Relaxed structures from a DFT study of the reaction Cr* + MoF6(g) → [1 Mo in Cr's place, with 3 F adsorbed]* + CrF3(g) at a top Cr atom (originally bonded to 5 O) on bare Cr2O3(01-12)

They can include metastable forms and reference structures, such as a clean host or a free molecule. Learned potentials proposed many of the starting structures, and made any amorphous part.

A slab (Cr59F3MoO90, net moment 3 μB), relaxed in r2SCAN+rVV10 with the first 40 atoms held:
153
Lattice="11.2224 0 0 0.7753 11.764 0 0 0 30" pbc="T T F"
O 6.699 0.381 6.001
O 8.781 2.297 6
O 2.366 2.734 6.001
O 4.447 4.649 6.001
O 9.254 5.087 6.001
O 11.336 7.002 6
O 4.92 7.439 6.001
O 7.002 9.354 6
O 11.809 9.793 6
O 2.668 11.708 6
Cr 8.528 0.431 6.454
Cr 0.94 1.505 6.454
Cr 4.194 2.784 6.455
Cr 7.828 3.858 6.454
Cr 11.083 5.137 6.454
Cr 3.494 6.21 6.454
Cr 6.749 7.489 6.454
Cr 10.383 8.564 6.454
Cr 2.415 9.842 6.454
Cr 6.048 10.916 6.454
O 10.481 0.625 7.013
O 4.371 0.895 7.015
O 6.147 2.977 7.014
O 11.26 3.249 7.014
O 1.813 5.33 7.013
O 6.926 5.601 7.015
O 8.702 7.683 7.013
O 2.592 7.954 7.014
O 4.368 10.035 7.013
O 9.481 10.307 7.014
Cr 6.224 1.165 7.738
Cr 9.699 2.325 7.737
Cr 1.89 3.519 7.738
Cr 5.364 4.678 7.737
Cr 8.779 5.871 7.738
Cr 1.031 7.031 7.737
Cr 4.445 8.223 7.737
Cr 7.92 9.383 7.737
Cr 11.334 10.577 7.737
Cr 3.585 11.736 7.737
O 8.145 1.102 8.205
O 1.712 1.55 8.206
O 3.81 3.456 8.207
O 8.602 3.903 8.205
O 10.701 5.81 8.209
O 4.264 6.255 8.207
O 6.366 8.16 8.207
O 11.154 8.607 8.209
O 2.031 10.514 8.205
O 6.821 10.96 8.206
O 5.559 1.514 9.571
O 10.355 1.955 9.569
O 1.226 3.871 9.574
O 6.02 4.311 9.572
O 8.119 6.219 9.574
O 1.68 6.671 9.589
O 3.779 8.571 9.573
O 8.576 9.016 9.575
O 10.674 10.921 9.575
O 4.238 11.367 9.572
Cr 8.825 0.723 10.001
Cr 1.026 1.913 10
Cr 4.491 3.081 10.003
Cr 7.919 4.267 10.003
Cr 11.373 5.436 10.003
Cr 3.582 6.619 10.004
Cr 7.047 7.782 10.003
Cr 10.474 8.972 10.002
Cr 2.709 10.138 10.002
Cr 6.137 11.325 10.002
O 1.129 0.087 10.691
O 2.903 2.169 10.692
O 8.017 2.436 10.69
O 9.794 4.517 10.69
O 3.682 4.793 10.696
O 5.457 6.874 10.692
O 10.575 7.149 10.708
O 1.124 9.221 10.697
O 6.235 9.496 10.691
O 8.011 11.576 10.69
Cr 3.002 0.339 11.379
Cr 6.43 1.524 11.38
Cr 9.889 2.688 11.379
Cr 2.099 3.873 11.378
Cr 5.563 5.045 11.379
Cr 8.991 6.223 11.396
Cr 1.217 7.409 11.4
Cr 4.649 8.587 11.378
Cr 8.102 9.751 11.383
Cr 11.554 10.938 11.395
O 4.896 0.293 11.805
O 9.691 0.734 11.8
O 0.567 2.649 11.805
O 5.36 3.092 11.807
O 7.457 4.997 11.805
O 1.017 5.444 11.82
O 3.118 7.349 11.813
O 7.913 7.798 11.807
O 10.007 9.714 11.818
O 3.568 10.147 11.805
O 2.315 0.697 13.178
O 7.095 1.144 13.175
O 9.217 3.046 13.173
O 2.775 3.509 13.177
O 4.894 5.411 13.183
O 9.662 5.863 13.186
O 0.564 7.762 13.245
O 5.312 8.213 13.179
O 7.426 10.115 13.179
O 0.966 10.572 13.2
Cr 9.018 1.072 13.638
Cr 1.215 2.279 13.636
Cr 4.702 3.436 13.647
Cr 8.135 4.634 13.642
Cr 11.544 5.769 13.592
Cr 3.801 6.964 13.633
Cr 7.257 8.147 13.644
Cr 10.646 9.37 13.598
Cr 2.867 10.517 13.637
Cr 6.317 11.687 13.648
O 10.876 1.359 14.329
O 4.756 1.625 14.365
O 6.55 3.71 14.361
O 0.436 3.992 14.368
O 2.196 6.08 14.385
O 7.33 6.328 14.354
O 9.111 8.431 14.355
O 2.899 8.635 14.371
O 4.741 10.757 14.362
O 9.868 11.014 14.368
Cr 3.087 0.736 14.942
Cr 6.715 1.823 14.931
Cr 9.972 3.077 14.944
Cr 2.398 4.153 14.941
Cr 5.668 5.448 14.948
Cr 4.947 8.884 14.942
Cr 8.191 10.157 14.949
Cr 9.171 6.548 15.101
Cr 11.77 11.357 15.108
Mo 1.32 7.785 15.225
O 8.537 1.864 15.348
O 2.133 2.307 15.37
O 4.224 4.219 15.378
O 9.011 4.63 15.374
O 11.129 6.628 15.418
O 4.698 7.013 15.355
O 6.745 8.935 15.358
O 2.431 11.275 15.354
O 7.224 11.719 15.373
O 11.68 9.324 15.451
F 8.719 7.061 16.748
F 10.519 0.085 16.753
F 2.167 7.551 16.838

A slab (Cr59F3MoO90, net moment 3 μB), relaxed in r2SCAN+rVV10 with the first 40 atoms held:
153
Lattice="11.2224 0 0 0.7753 11.764 0 0 0 30" pbc="T T F"
O 6.699 0.381 6.001
O 8.781 2.297 6
O 2.366 2.734 6.001
O 4.447 4.649 6.001
O 9.254 5.087 6.001
O 11.336 7.002 6
O 4.92 7.439 6.001
O 7.002 9.354 6
O 11.809 9.793 6
O 2.668 11.708 6
Cr 8.528 0.431 6.454
Cr 0.94 1.505 6.454
Cr 4.194 2.784 6.455
Cr 7.828 3.858 6.454
Cr 11.083 5.137 6.454
Cr 3.494 6.21 6.454
Cr 6.749 7.489 6.454
Cr 10.383 8.564 6.454
Cr 2.415 9.842 6.454
Cr 6.048 10.916 6.454
O 10.481 0.625 7.013
O 4.371 0.895 7.015
O 6.147 2.977 7.014
O 11.26 3.249 7.014
O 1.813 5.33 7.013
O 6.926 5.601 7.015
O 8.702 7.683 7.013
O 2.592 7.954 7.014
O 4.368 10.035 7.013
O 9.481 10.307 7.014
Cr 6.224 1.165 7.738
Cr 9.699 2.325 7.737
Cr 1.89 3.519 7.738
Cr 5.364 4.678 7.737
Cr 8.779 5.871 7.738
Cr 1.031 7.031 7.737
Cr 4.445 8.223 7.737
Cr 7.92 9.383 7.737
Cr 11.334 10.577 7.737
Cr 3.585 11.736 7.737
O 8.145 1.103 8.207
O 1.712 1.55 8.206
O 3.81 3.457 8.206
O 8.601 3.902 8.206
O 10.701 5.808 8.209
O 4.265 6.255 8.208
O 6.365 8.161 8.205
O 11.154 8.608 8.208
O 2.031 10.512 8.207
O 6.822 10.96 8.206
O 5.56 1.513 9.572
O 10.352 1.958 9.573
O 1.229 3.87 9.573
O 6.02 4.31 9.572
O 8.114 6.216 9.573
O 1.682 6.67 9.583
O 3.783 8.573 9.574
O 8.576 9.014 9.571
O 10.669 10.922 9.575
O 4.239 11.368 9.572
Cr 8.82 0.728 10.003
Cr 1.029 1.92 10.003
Cr 4.489 3.082 10.004
Cr 7.915 4.26 10.001
Cr 11.381 5.433 10.002
Cr 3.582 6.623 10.008
Cr 7.04 7.784 9.999
Cr 10.472 8.967 10.001
Cr 2.713 10.137 10.003
Cr 6.136 11.324 10.001
O 1.126 0.087 10.691
O 2.903 2.165 10.69
O 8.015 2.436 10.693
O 9.793 4.52 10.691
O 3.684 4.794 10.697
O 5.459 6.871 10.693
O 10.57 7.145 10.699
O 1.122 9.228 10.697
O 6.239 9.496 10.69
O 8.011 11.577 10.691
Cr 3.002 0.342 11.381
Cr 6.425 1.526 11.382
Cr 9.892 2.691 11.38
Cr 2.111 3.868 11.399
Cr 5.555 5.042 11.384
Cr 8.979 6.229 11.372
Cr 1.22 7.409 11.4
Cr 4.66 8.579 11.397
Cr 8.102 9.748 11.375
Cr 11.542 10.943 11.373
O 4.896 0.294 11.805
O 9.689 0.736 11.809
O 0.565 2.651 11.805
O 5.351 3.09 11.806
O 7.455 4.994 11.809
O 1.025 5.447 11.818
O 3.121 7.356 11.817
O 7.906 7.793 11.801
O 10.008 9.704 11.815
O 3.577 10.15 11.811
O 2.332 0.698 13.183
O 7.099 1.147 13.178
O 9.201 3.045 13.18
O 2.762 3.527 13.192
O 4.89 5.42 13.185
O 9.664 5.851 13.171
O 0.558 7.752 13.221
O 5.306 8.228 13.197
O 7.418 10.113 13.169
O 0.983 10.562 13.181
Cr 9.014 1.081 13.646
Cr 1.252 2.318 13.643
Cr 8.093 4.61 13.638
Cr 11.58 5.783 13.595
Cr 3.832 7.002 13.643
Cr 7.206 8.149 13.628
Cr 10.658 9.319 13.598
Cr 2.921 10.512 13.639
Cr 6.309 11.684 13.644
Cr 4.657 3.441 13.65
O 10.881 1.358 14.344
O 4.764 1.623 14.373
O 6.545 3.701 14.367
O 0.412 3.995 14.351
O 2.185 6.121 14.374
O 7.337 6.33 14.364
O 9.11 8.409 14.353
O 2.885 8.648 14.389
O 4.747 10.764 14.363
O 9.889 11.011 14.373
Cr 6.713 1.818 14.934
Cr 9.984 3.108 14.935
Cr 9.223 6.52 14.9
Cr 8.181 10.156 14.926
Cr 11.831 11.305 14.898
Cr 3.1 0.739 14.951
Cr 5.63 5.431 14.962
Cr 2.343 4.192 15.152
Cr 4.93 8.926 15.164
Mo 1.412 7.741 15.295
O 8.553 1.863 15.374
O 2.121 2.288 15.372
O 4.234 4.202 15.379
O 9.023 4.672 15.373
O 11.112 6.651 15.4
O 4.678 6.993 15.374
O 6.787 8.909 15.359
O 11.67 9.295 15.381
O 2.403 11.296 15.353
O 7.237 11.71 15.371
F 1.819 4.73 16.774
F 4.425 9.45 16.78
F 2.059 7.673 16.984

A slab (Cr59F3MoO90, net moment 3 μB), relaxed in r2SCAN+rVV10 with the first 40 atoms held:
153
Lattice="11.2224 0 0 0.7753 11.764 0 0 0 30" pbc="T T F"
O 6.699 0.381 6.001
O 8.781 2.297 6
O 2.366 2.734 6.001
O 4.447 4.649 6.001
O 9.254 5.087 6.001
O 11.336 7.002 6
O 4.92 7.439 6.001
O 7.002 9.354 6
O 11.809 9.793 6
O 2.668 11.708 6
Cr 8.528 0.431 6.454
Cr 0.94 1.505 6.454
Cr 4.194 2.784 6.455
Cr 7.828 3.858 6.454
Cr 11.083 5.137 6.454
Cr 3.494 6.21 6.454
Cr 6.749 7.489 6.454
Cr 10.383 8.564 6.454
Cr 2.415 9.842 6.454
Cr 6.048 10.916 6.454
O 10.481 0.625 7.013
O 4.371 0.895 7.015
O 6.147 2.977 7.014
O 11.26 3.249 7.014
O 1.813 5.33 7.013
O 6.926 5.601 7.015
O 8.702 7.683 7.013
O 2.592 7.954 7.014
O 4.368 10.035 7.013
O 9.481 10.307 7.014
Cr 6.224 1.165 7.738
Cr 9.699 2.325 7.737
Cr 1.89 3.519 7.738
Cr 5.364 4.678 7.737
Cr 8.779 5.871 7.738
Cr 1.031 7.031 7.737
Cr 4.445 8.223 7.737
Cr 7.92 9.383 7.737
Cr 11.334 10.577 7.737
Cr 3.585 11.736 7.737
O 8.145 1.103 8.205
O 1.712 1.549 8.206
O 3.81 3.456 8.207
O 8.6 3.903 8.206
O 10.7 5.809 8.208
O 4.265 6.255 8.206
O 6.365 8.161 8.206
O 11.154 8.608 8.207
O 2.031 10.513 8.207
O 6.822 10.961 8.205
O 5.56 1.514 9.573
O 10.353 1.956 9.569
O 1.225 3.868 9.573
O 6.017 4.314 9.571
O 8.116 6.221 9.574
O 1.68 6.67 9.583
O 3.779 8.572 9.573
O 8.573 9.019 9.573
O 10.671 10.922 9.576
O 4.238 11.367 9.572
Cr 8.819 0.726 10
Cr 1.027 1.912 10.001
Cr 4.493 3.084 10.005
Cr 7.911 4.266 10.002
Cr 11.375 5.435 10.001
Cr 3.581 6.618 10.003
Cr 7.045 7.789 10.004
Cr 10.467 8.968 10.002
Cr 2.708 10.138 10.004
Cr 6.138 11.325 10.003
O 1.126 0.085 10.692
O 2.902 2.166 10.69
O 8.014 2.437 10.69
O 9.791 4.521 10.69
O 3.678 4.792 10.693
O 5.455 6.876 10.693
O 10.571 7.145 10.701
O 1.122 9.225 10.7
O 6.233 9.497 10.691
O 8.01 11.581 10.695
Cr 3.007 0.339 11.378
Cr 6.425 1.527 11.385
Cr 9.887 2.692 11.375
Cr 2.099 3.873 11.378
Cr 5.549 5.05 11.398
Cr 8.98 6.23 11.38
Cr 1.216 7.404 11.402
Cr 4.651 8.585 11.378
Cr 8.096 9.759 11.4
Cr 11.54 10.938 11.38
O 4.898 0.288 11.806
O 9.69 0.736 11.801
O 0.565 2.645 11.805
O 5.357 3.094 11.807
O 7.454 5.001 11.804
O 1.024 5.443 11.812
O 3.12 7.346 11.81
O 7.916 7.799 11.808
O 10.009 9.703 11.813
O 3.575 10.148 11.812
O 2.329 0.69 13.18
O 7.096 1.157 13.185
O 9.203 3.05 13.168
O 2.771 3.511 13.177
O 4.908 5.399 13.196
O 9.67 5.858 13.176
O 0.56 7.747 13.235
O 5.331 8.212 13.173
O 7.451 10.114 13.193
O 0.986 10.564 13.189
Cr 9.01 1.078 13.63
Cr 1.228 2.278 13.633
Cr 8.098 4.627 13.639
Cr 11.579 5.772 13.608
Cr 3.823 6.944 13.615
Cr 7.272 8.173 13.641
Cr 10.644 9.326 13.608
Cr 2.913 10.498 13.646
Cr 6.343 11.666 13.646
Cr 4.704 3.46 13.651
O 10.881 1.351 14.34
O 9.884 11.019 14.336
O 4.77 1.62 14.368
O 6.545 3.706 14.356
O 0.441 3.972 14.353
O 2.209 6.081 14.375
O 7.35 6.335 14.362
O 9.124 8.397 14.364
O 2.963 8.646 14.372
O 4.76 10.74 14.381
Cr 3.107 0.743 14.935
Cr 9.975 3.095 14.922
Cr 2.401 4.155 14.945
Cr 9.24 6.516 14.93
Cr 4.981 8.856 14.94
Cr 11.811 11.289 14.923
Cr 6.717 1.826 14.954
Cr 5.716 5.425 15.147
Cr 8.254 10.164 15.126
Mo 1.354 7.78 15.248
O 4.731 6.99 15.33
O 8.557 1.863 15.362
O 2.138 2.301 15.369
O 4.213 4.2 15.383
O 9.041 4.652 15.357
O 11.139 6.521 15.414
O 6.771 8.929 15.375
O 11.654 9.362 15.38
O 2.419 11.293 15.367
O 7.241 11.718 15.369
F 9.014 10.032 16.727
F 6.407 5.243 16.754
F 1.988 7.695 16.982

A slab (Cr59F3MoO90, net moment 3 μB), relaxed in r2SCAN+rVV10 with the first 40 atoms held:
153
Lattice="11.2224 0 0 0.7753 11.764 0 0 0 30" pbc="T T F"
O 6.699 0.381 6.001
O 8.781 2.297 6
O 2.366 2.734 6.001
O 4.447 4.649 6.001
O 9.254 5.087 6.001
O 11.336 7.002 6
O 4.92 7.439 6.001
O 7.002 9.354 6
O 11.809 9.793 6
O 2.668 11.708 6
Cr 8.528 0.431 6.454
Cr 0.94 1.505 6.454
Cr 4.194 2.784 6.455
Cr 7.828 3.858 6.454
Cr 11.083 5.137 6.454
Cr 3.494 6.21 6.454
Cr 6.749 7.489 6.454
Cr 10.383 8.564 6.454
Cr 2.415 9.842 6.454
Cr 6.048 10.916 6.454
O 10.481 0.625 7.013
O 4.371 0.895 7.015
O 6.147 2.977 7.014
O 11.26 3.249 7.014
O 1.813 5.33 7.013
O 6.926 5.601 7.015
O 8.702 7.683 7.013
O 2.592 7.954 7.014
O 4.368 10.035 7.013
O 9.481 10.307 7.014
Cr 6.224 1.165 7.738
Cr 9.699 2.325 7.737
Cr 1.89 3.519 7.738
Cr 5.364 4.678 7.737
Cr 8.779 5.871 7.738
Cr 1.031 7.031 7.737
Cr 4.445 8.223 7.737
Cr 7.92 9.383 7.737
Cr 11.334 10.577 7.737
Cr 3.585 11.736 7.737
O 8.145 1.103 8.206
O 1.712 1.55 8.207
O 3.811 3.456 8.208
O 8.601 3.903 8.206
O 10.702 5.806 8.207
O 4.27 6.255 8.207
O 6.366 8.16 8.207
O 11.152 8.607 8.209
O 2.032 10.514 8.205
O 6.821 10.96 8.206
O 5.56 1.515 9.573
O 10.354 1.957 9.572
O 1.226 3.864 9.576
O 6.019 4.314 9.575
O 8.119 6.22 9.575
O 1.699 6.643 9.562
O 3.782 8.571 9.573
O 8.573 9.023 9.576
O 10.671 10.924 9.574
O 4.238 11.371 9.575
Cr 8.824 0.726 10.004
Cr 1.027 1.91 10.005
Cr 4.492 3.081 10.007
Cr 7.917 4.268 10.006
Cr 11.366 5.416 9.998
Cr 3.601 6.617 10.006
Cr 7.05 7.785 10.008
Cr 10.467 8.98 10
Cr 2.712 10.142 10.002
Cr 6.137 11.326 10.005
O 1.128 0.085 10.694
O 2.902 2.171 10.699
O 8.017 2.438 10.695
O 9.794 4.515 10.693
O 3.684 4.794 10.699
O 5.46 6.877 10.699
O 10.578 7.144 10.676
O 1.124 9.217 10.676
O 6.234 9.497 10.697
O 8.01 11.579 10.694
Cr 1.233 7.384 11.29
Cr 3 0.338 11.387
Cr 6.43 1.526 11.386
Cr 9.889 2.687 11.387
Cr 2.097 3.877 11.384
Cr 5.566 5.047 11.387
Cr 8.995 6.223 11.4
Cr 4.646 8.591 11.385
Cr 8.103 9.755 11.391
Cr 11.55 10.938 11.398
O 4.895 0.294 11.807
O 9.692 0.735 11.806
O 0.568 2.651 11.811
O 5.36 3.096 11.81
O 7.462 5.003 11.809
O 1.016 5.455 11.819
O 3.108 7.353 11.811
O 7.917 7.799 11.81
O 10.005 9.72 11.825
O 3.561 10.147 11.811
F 11.711 7.782 13.098
O 2.312 0.697 13.186
O 7.098 1.149 13.18
O 9.223 3.052 13.183
O 2.771 3.524 13.184
O 4.889 5.42 13.187
O 9.678 5.87 13.191
O 5.303 8.218 13.187
O 7.427 10.122 13.187
O 0.963 10.573 13.199
Cr 9.025 1.082 13.649
Cr 1.217 2.28 13.644
Cr 11.547 5.744 13.637
Cr 3.787 6.976 13.644
Cr 10.63 9.432 13.647
Cr 4.702 3.446 13.651
Cr 8.141 4.65 13.655
Cr 7.255 8.152 13.65
Cr 2.859 10.513 13.655
Cr 6.316 11.691 13.652
O 10.88 1.362 14.348
O 4.756 1.633 14.363
O 6.551 3.718 14.363
O 0.441 3.996 14.387
O 2.18 6.122 14.416
O 7.329 6.337 14.365
O 9.105 8.445 14.359
O 2.897 8.627 14.416
O 4.74 10.759 14.365
O 9.864 11.03 14.404
Cr 3.093 0.74 14.948
Cr 6.711 1.831 14.934
Cr 9.967 3.082 14.963
Cr 2.4 4.163 14.954
Cr 5.669 5.456 14.951
Cr 4.934 8.888 14.951
Cr 8.179 10.159 14.966
Cr 9.183 6.57 15.12
Cr 11.786 11.358 15.144
O 8.534 1.869 15.356
O 2.138 2.316 15.373
O 4.225 4.225 15.382
O 9.015 4.637 15.382
O 11.186 6.604 15.378
O 4.686 7.014 15.365
O 6.736 8.938 15.362
O 11.64 9.273 15.384
O 2.445 11.275 15.373
O 7.215 11.727 15.38
Mo 1.438 7.77 15.508
F 10.55 0.069 16.795
F 8.761 7.099 16.774
O 2.03 7.696 17.062

A slab (Cr59F3MoO90, net moment 3 μB), relaxed in r2SCAN+rVV10 with the first 40 atoms held:
153
Lattice="11.2224 0 0 0.7753 11.764 0 0 0 30" pbc="T T F"
O 6.699 0.381 6.001
O 8.781 2.297 6
O 2.366 2.734 6.001
O 4.447 4.649 6.001
O 9.254 5.087 6.001
O 11.336 7.002 6
O 4.92 7.439 6.001
O 7.002 9.354 6
O 11.809 9.793 6
O 2.668 11.708 6
Cr 8.528 0.431 6.454
Cr 0.94 1.505 6.454
Cr 4.194 2.784 6.455
Cr 7.828 3.858 6.454
Cr 11.083 5.137 6.454
Cr 3.494 6.21 6.454
Cr 6.749 7.489 6.454
Cr 10.383 8.564 6.454
Cr 2.415 9.842 6.454
Cr 6.048 10.916 6.454
O 10.481 0.625 7.013
O 4.371 0.895 7.015
O 6.147 2.977 7.014
O 11.26 3.249 7.014
O 1.813 5.33 7.013
O 6.926 5.601 7.015
O 8.702 7.683 7.013
O 2.592 7.954 7.014
O 4.368 10.035 7.013
O 9.481 10.307 7.014
Cr 6.224 1.165 7.738
Cr 9.699 2.325 7.737
Cr 1.89 3.519 7.738
Cr 5.364 4.678 7.737
Cr 8.779 5.871 7.738
Cr 1.031 7.031 7.737
Cr 4.445 8.223 7.737
Cr 7.92 9.383 7.737
Cr 11.334 10.577 7.737
Cr 3.585 11.736 7.737
O 8.145 1.102 8.205
O 1.712 1.55 8.207
O 3.811 3.456 8.208
O 8.602 3.902 8.205
O 10.701 5.809 8.208
O 4.262 6.255 8.209
O 6.365 8.16 8.206
O 11.155 8.607 8.207
O 2.031 10.514 8.205
O 6.821 10.96 8.206
O 5.56 1.515 9.571
O 10.355 1.955 9.569
O 1.226 3.869 9.575
O 6.019 4.312 9.574
O 8.117 6.218 9.573
O 1.68 6.668 9.584
O 3.778 8.571 9.574
O 8.576 9.017 9.573
O 10.675 10.92 9.575
O 4.24 11.37 9.571
Cr 8.827 0.721 10.002
Cr 1.026 1.911 10.001
Cr 4.491 3.082 10.003
Cr 7.92 4.266 10.003
Cr 11.372 5.437 10
Cr 3.576 6.62 10.006
Cr 7.048 7.783 10.002
Cr 10.474 8.972 10.004
Cr 2.707 10.14 10.002
Cr 6.139 11.325 10.002
O 1.131 0.087 10.694
O 2.903 2.172 10.691
O 8.018 2.436 10.69
O 9.794 4.516 10.691
O 3.679 4.793 10.697
O 5.455 6.875 10.692
O 10.569 7.143 10.698
O 1.126 9.221 10.698
O 6.237 9.497 10.691
O 8.012 11.578 10.69
Cr 3.007 0.343 11.373
Cr 6.432 1.526 11.38
Cr 9.888 2.686 11.381
Cr 2.095 3.872 11.378
Cr 5.561 5.045 11.377
Cr 8.991 6.222 11.397
Cr 1.203 7.407 11.407
Cr 4.649 8.588 11.373
Cr 8.111 9.752 11.382
Cr 11.554 10.931 11.4
O 4.899 0.295 11.804
O 9.693 0.732 11.802
O 0.567 2.648 11.808
O 5.357 3.094 11.81
O 7.454 4.995 11.803
O 1.015 5.442 11.824
O 3.116 7.353 11.827
O 7.915 7.797 11.805
O 10.012 9.704 11.815
O 3.575 10.153 11.802
O 2.327 0.719 13.177
O 7.103 1.149 13.174
O 9.217 3.04 13.176
O 2.767 3.52 13.184
O 4.885 5.417 13.186
O 9.652 5.862 13.195
O 0.544 7.727 13.225
O 5.315 8.209 13.176
O 7.437 10.117 13.18
O 0.982 10.568 13.199
Cr 9.026 1.059 13.642
Cr 1.208 2.284 13.641
Cr 4.695 3.435 13.648
Cr 8.13 4.625 13.637
Cr 11.539 5.783 13.574
Cr 3.812 6.963 13.634
Cr 7.266 8.151 13.636
Cr 10.679 9.331 13.61
Cr 2.88 10.561 13.619
Cr 6.332 11.692 13.645
O 10.88 1.342 14.338
O 7.303 6.325 14.34
O 4.763 1.629 14.366
O 6.54 3.712 14.364
O 0.431 3.994 14.37
O 2.163 6.092 14.415
O 9.106 8.419 14.35
O 2.985 8.707 14.403
O 4.76 10.77 14.356
O 9.89 11.006 14.377
Cr 3.098 0.746 14.946
Cr 6.722 1.822 14.932
Cr 9.966 3.074 14.948
Cr 4.99 8.903 14.938
Cr 8.219 10.156 14.946
Cr 2.386 4.149 14.951
Cr 5.656 5.442 14.953
Cr 9.097 6.551 15.097
Cr 11.782 11.344 15.124
Mo 1.563 7.837 15.312
O 8.542 1.856 15.354
O 2.129 2.31 15.376
O 4.213 4.22 15.382
O 8.993 4.621 15.373
O 4.7 7.026 15.356
O 6.772 8.933 15.363
O 11.617 9.222 15.374
O 2.443 11.278 15.352
O 7.24 11.719 15.368
F 11.114 6.525 15.462
F 10.556 0.029 16.782
F 8.704 7.063 16.762
O 2.091 7.621 16.877

A slab (Cr59F3MoO90, net moment 3 μB), relaxed in r2SCAN+rVV10 with the first 40 atoms held:
153
Lattice="11.2224 0 0 0.7753 11.764 0 0 0 30" pbc="T T F"
O 6.699 0.381 6.001
O 8.781 2.297 6
O 2.366 2.734 6.001
O 4.447 4.649 6.001
O 9.254 5.087 6.001
O 11.336 7.002 6
O 4.92 7.439 6.001
O 7.002 9.354 6
O 11.809 9.793 6
O 2.668 11.708 6
Cr 8.528 0.431 6.454
Cr 0.94 1.505 6.454
Cr 4.194 2.784 6.455
Cr 7.828 3.858 6.454
Cr 11.083 5.137 6.454
Cr 3.494 6.21 6.454
Cr 6.749 7.489 6.454
Cr 10.383 8.564 6.454
Cr 2.415 9.842 6.454
Cr 6.048 10.916 6.454
O 10.481 0.625 7.013
O 4.371 0.895 7.015
O 6.147 2.977 7.014
O 11.26 3.249 7.014
O 1.813 5.33 7.013
O 6.926 5.601 7.015
O 8.702 7.683 7.013
O 2.592 7.954 7.014
O 4.368 10.035 7.013
O 9.481 10.307 7.014
Cr 6.224 1.165 7.738
Cr 9.699 2.325 7.737
Cr 1.89 3.519 7.738
Cr 5.364 4.678 7.737
Cr 8.779 5.871 7.738
Cr 1.031 7.031 7.737
Cr 4.445 8.223 7.737
Cr 7.92 9.383 7.737
Cr 11.334 10.577 7.737
Cr 3.585 11.736 7.737
O 8.144 1.103 8.206
O 1.712 1.549 8.206
O 3.81 3.457 8.204
O 8.602 3.902 8.204
O 10.702 5.808 8.209
O 4.264 6.257 8.208
O 6.365 8.161 8.206
O 11.155 8.608 8.207
O 2.031 10.513 8.208
O 6.822 10.959 8.207
O 5.562 1.513 9.575
O 10.352 1.958 9.571
O 1.227 3.871 9.573
O 6.02 4.312 9.566
O 8.114 6.218 9.574
O 1.68 6.669 9.584
O 3.781 8.576 9.578
O 8.576 9.015 9.573
O 10.67 10.921 9.576
O 4.241 11.37 9.573
Cr 8.821 0.729 10.002
Cr 1.028 1.923 10.002
Cr 4.493 3.085 10.004
Cr 7.911 4.261 9.999
Cr 11.378 5.432 10.004
Cr 3.577 6.62 10.006
Cr 7.041 7.783 10
Cr 10.473 8.966 10.001
Cr 2.71 10.143 10.004
Cr 6.141 11.328 10.004
O 1.129 0.09 10.693
O 2.903 2.169 10.687
O 8.015 2.435 10.692
O 9.792 4.519 10.693
O 3.678 4.794 10.692
O 5.454 6.879 10.697
O 10.566 7.142 10.697
O 1.125 9.227 10.7
O 6.238 9.497 10.693
O 8.013 11.577 10.694
Cr 3.012 0.352 11.37
Cr 6.427 1.532 11.389
Cr 9.89 2.69 11.38
Cr 2.109 3.87 11.403
Cr 5.544 5.042 11.39
Cr 8.98 6.221 11.38
Cr 1.207 7.405 11.406
Cr 4.651 8.585 11.38
Cr 8.109 9.752 11.376
Cr 11.542 10.943 11.372
O 4.899 0.295 11.811
O 9.69 0.733 11.805
O 0.564 2.651 11.806
O 5.351 3.091 11.8
O 7.451 4.991 11.796
O 1.019 5.448 11.832
O 3.12 7.351 11.823
O 7.915 7.797 11.803
O 10.012 9.702 11.814
O 3.58 10.156 11.815
O 2.348 0.722 13.181
O 7.101 1.147 13.188
O 9.2 3.031 13.178
O 2.755 3.537 13.192
O 4.897 5.403 13.18
O 9.657 5.851 13.186
O 0.544 7.736 13.215
O 5.315 8.213 13.192
O 7.433 10.11 13.178
O 0.999 10.572 13.179
Cr 9.021 1.075 13.647
Cr 1.245 2.335 13.648
Cr 8.072 4.592 13.626
Cr 11.563 5.782 13.6
Cr 3.85 6.899 13.615
Cr 7.26 8.139 13.622
Cr 10.681 9.3 13.599
Cr 2.924 10.601 13.618
Cr 4.666 3.475 13.665
Cr 6.327 11.696 13.657
O 10.891 1.343 14.344
O 0.401 3.997 14.345
O 7.326 6.325 14.313
O 4.773 1.625 14.38
O 6.543 3.683 14.365
O 2.18 6.155 14.417
O 9.125 8.395 14.362
F 2.939 8.696 14.37
O 4.758 10.753 14.378
O 9.911 11.006 14.375
Cr 9.982 3.098 14.935
Cr 9.146 6.475 14.933
Cr 8.216 10.158 14.925
Cr 11.839 11.29 14.91
Cr 3.114 0.781 14.955
Cr 6.723 1.834 14.951
Cr 5.039 8.871 14.986
Cr 2.344 4.204 15.153
Cr 5.698 5.42 15.156
O 4.67 7.053 15.348
O 8.564 1.845 15.373
O 2.112 2.29 15.379
O 4.212 4.192 15.374
O 8.995 4.631 15.352
O 6.824 8.9 15.388
O 11.679 9.287 15.358
O 2.431 11.293 15.362
O 7.251 11.7 15.378
O 11.013 6.561 15.537
Mo 1.262 7.62 15.453
F 1.766 4.745 16.763
F 6.451 5.366 16.779
O 2.042 7.689 16.922
